Calculated properties

r²SCAN ΔSCF on r²SCAN+rVV10 geometries predicts that a C atom (in C3H8HfN; bonded to 3 H and C) of the adsorbed product of the step O-H* + (O)2Hf(NEtMe)2* → (O)3Hf(NEtMe)* + HNEtMe (earlier: Hf(NEtMe)4 binds at O-H and loses NEtMe as HNEtMe, then the grafted group loses NEtMe as HNEtMe to another O-H) on OH-terminated m-HfO₂(001) (7.6 bridging OH nm⁻²) (surface coverage 0.95 nm⁻²) (remark: not checked against measurements; the product may have lower forms) has a carbon 1s core-electron binding energy shift (ΔCEBE) from the C site with 3 H and one C as bonded neighbours in an isolated TEMAH molecule of -0.08 eV, an initial-state C 1s CLS vs. C bonded to 3 H and C in gas-phase Hf(NEtMe)4 of 0.76 eV and a final-state effect on the carbon 1s binding-energy shift relative to carbon bonded to 3 H and C in gas-phase Hf(NEtMe)4 of -0.84 eV. optB88-vdW on rev-vdW-DF2 geometries predicts that an ordered monolayer of the phosphonic acid C12H11O3P (R-PO(OH)2 → RPO3H* + ½ H2, R = biphenyl-4-yl) on clean Au(111) (molecules packed at 4.58 per nm², 2 to a cell) (remark: not checked against measurements; without the herringbone reconstruction) has a reaction energy per molecule relative to the uncoated surface and gas-phase molecules (negative = favorable) of -1.48 eV. rev-vdW-DF2 on r²SCAN+rVV10 geometries predicts that the reaction Sr-O + HCl → Sr-Cl + H-O of one molecule with one Sr-O bond in glassy SrTiO₃ (minimum over the sampled bonds of this type) (remark: the same calculation in r2SCAN+rVV10 missed its lab check on reaction energies; a learned potential made the glass; the search is unsure in glasses with a metal; the attacked bond doesn't fully break) has an energy change on reaction, starting from the free gas and the gas-free glass (negative when favoured) of -1.77 eV. GGA-PBEsol gives Li₂Sn₅ in P4/mbm, No. 127 (relaxed using the r2SCAN functional) a Fermi velocity averaged over the Fermi surface of 12.1 ×10⁵ m/s. HSE gives Fe on Al's site in wurtzite AlN in P63mc (charge 0, spin 5/2, about C3v symmetry, nucleus: N with 3 Al at 1.88 Å and 1 Fe at 1.97 Å, 1.97 Å from the atom with the most spin) a principal component of A(¹⁴N) with the smallest absolute value of 3.20 MHz, a nitrogen-14 hyperfine interaction tensor eigenvalue with the middle absolute value of 3.20 MHz, a largest-magnitude principal component of the nitrogen-14 hyperfine interaction of 5.96 MHz and a core contribution to A_iso(¹⁴N) of -1.59 MHz. r²SCAN+rVV10 on rescaled rev-vdW-DF2 geometries gives N-terminated ε-TaN(101̄1) with one Ta atom 0.6 Å below the surface replaced by Ni (remark: the same calculation in rev-vdW-DF2 missed its lab check on pure metals) a Ni-for-Ta replacement energy (reference states: ferromagnetic solid for Ni, elemental solid for Ta) of 1.35 eV and an E_segr from a like site at 3.7 Å depth to this site (negative if exothermic) of -3.09 eV. harmonic transition-state theory on rev-vdW-DF2 predicts that CH₃NCHC(CH₂)OH* dissociation to CH₃NCHC(CH₂)O* and H* on NiSi(010) with mixed Ni/Si termination (indexed with b < a < c) (remark: this method missed its lab check on barriers) has a log10 of the forward rate constant in s⁻¹ at 200 °C of 11.5, a log10 of the forward rate constant in s⁻¹ at 300 °C of 11.8, a log10 of the forward rate constant in s⁻¹ at 400 °C of 12.1, a log₁₀(k_−1/s⁻¹), reverse step, per site with θ = 1 for each reacting adsorbate, T = 300 °C of 3.2 and a log₁₀ of the surface reaction probability per collision from the gas phase at 300 °C of 0.0. rev-vdW-DF2 gives Al(CH3)2Cl adsorbed on Al-terminated γ-TiAl(110) precovered with 8.8 CH3 per nm² (surface cell area 1.37 nm²) (remark: this method missed its lab check on clean surfaces; the surface itself rearranges; the layer rearranges into a lower form than its reference; an adsorbed state may be short-lived; the layer has a lower arrangement that the search missed; the search may have missed a lower arrangement of the layer; may include a further rebuilding of the surface; the layer is metastable) an adsorbate binding energy (negative = attractive) of -0.34 eV. r²SCAN predicts that a Ga atom (bonded to 4 O; to 5 O without the defect; 3.44 Å from the defect) at interstitial H (charge +1; as a hydroxyl; nearest metals Ga at 2.4 Å, Ga at 2.4 Å, Ga at 2.8 Å, Ga at 3.0 Å and Ga at 3.3 Å) in non-crystalline Ga₂O₃ (remark: such values missed their lab check; a learned potential made the glass; the sign means little, as η is near 1) has a ⁷¹Ga C_Q of -5.8 MHz and an electric-field-gradient (EFG) asymmetry η of 0.97. LAK on r²SCAN geometries gives an In atom (bonded to 5 O; 3.66 Å from the defect) at interstitial H (charge +1; as a hydroxyl; nearest metals Zn at 2.4 Å, Zn at 2.4 Å, Zn at 2.5 Å, Zn at 2.5 Å and In at 3.0 Å) in indium zinc oxide (amorphous, 1 In per 3 Zn) (remark: such values missed their lab check, which had only other elements; a learned potential made the glass; includes a lasting rearrangement of the glass; the sign means little, as η is near 1) a C_Q(¹¹⁵In) of -55 MHz. harmonic transition-state theory on RPBE//rev-vdW-DF2 gives the reaction Ru(EtCp)2* + H* → Ru(EtCp)* + EtCpH* on Ru(10-11) (EtCpH: 1-ethylcyclopentadiene) (remark: the path may rise further; only an estimate, as no saddle converged) a log10 of the forward rate constant in site⁻¹ s⁻¹ at 200 °C and unit coverages of -6.4, a log10 of the forward rate constant in site⁻¹ s⁻¹ at 300 °C and unit coverages of -3.0, a log10 of the forward rate constant in site⁻¹ s⁻¹ at 400 °C and unit coverages of -0.6 and a log₁₀(k_−1/s⁻¹), reverse step, per site with θ = 1 for each reacting adsorbate, T = 300 °C of -16.7. r²SCAN on HSE06 geometries predicts that S(O)–Al(Si) in quartz (SiO₂) in P3₂21, No. 154 (charge +2, spin 1/2, about C1 symmetry, nucleus: O with 1 S at 1.58 Å and 1 Si at 1.74 Å, 1.58 Å from the atom with the most spin) has a ¹⁷O quadrupole coupling constant of -9.75 MHz and a net spin within the atom's Voronoi cell of 0.170 electrons. PBEsol ΔSCF on r²SCAN+rVV10 geometries predicts that a surface Zn atom (bonded to 4 O, and to F of the adsorbate; 1.1 Å below the adsorbate-free surface's top heavy atom) beside reacted ClF3 (split into ClF2 (on O and Zn) and F (on Zn)) on hydroxylated wurtzite ZnO(0001), with 5.6 bridging OH per nm² (coverage 0.92 per nm²) (remark: its lab check passed, but had no case like this; the slab has an unscreened polarization field; the slab's own field lowers the top's lines by roughly 0.2 eV against the substrate's; other products may be lower) has a Zn 2p3/2 binding energy shift relative to the substrate peak of 0.15 eV. HSE gives Si(Al)–Ca(Al) in α-Al₂O₃ in R3̄c, No. 167 (charge +1, spin 1/2, about C1 symmetry, nucleus: O with 3 Al at 1.86 to 1.94 Å, 1 O at 2.12 Å and 1 Ca at 2.13 Å, 2.12 Å from the atom with the most spin) an oxygen-17 hyperfine interaction tensor eigenvalue closest to zero of 0.23 MHz, a ¹⁷O HFC principal value A_ii (second largest in magnitude) of -0.34 MHz, a ¹⁷O HFC principal value A_ii (greatest in magnitude) of -213 MHz and a core correction A_1c to the ¹⁷O Fermi-contact hyperfine coupling of 59.1 MHz. r²SCAN gives Va(O)–P(Si) in zircon (ZrSiO₄) (defect charge of -3) a Bader atomic charge at a single O site (distance to defect centre: 1.5 Å) of -1.41 e, a q_Bader(O) averaged over 2 atoms 2.1 Å from the defect center of -1.18 e, a Bader atomic charge at a single Zr site (distance to defect centre: 2.6 Å) of 2.56 e, a Bader atomic charge at a single Zr site (distance to defect centre: 2.9 Å) of 2.37 e, a Bader atomic charge at a single Zr site (distance to defect centre: 3.1 Å) of 2.71 e and a q_Bader(O) averaged over 2 atoms 3.2 Å from the defect center of -1.49 e. r²SCAN+rVV10//rev-vdW-DF2 gives I loss from TaI₂* to give TaI* and I* on the Al-terminated (110) facet of Al₃Ta already carrying 17.2 Al adatoms per nm² (surface cell area 1.4 nm²) (remark: the same calculation in rev-vdW-DF2 missed its lab check on clean surfaces' barriers; the surface itself rearranges; an adsorbed state may be short-lived; the top lies below the separated reactants or products) an energy barrier for the surface reaction from the adsorbed initial state of 0.19 eV.